We ran GGA-PBEsol on hexagonal Pd$_{2}$Ge (#189) (species: S, start: crystal) and found that its negative of the reaction energy (−ΔE$_{r}$) with solid S is 0.36 eV per S atom and its first-stage gravimetric S uptake capacity is 22.5 %.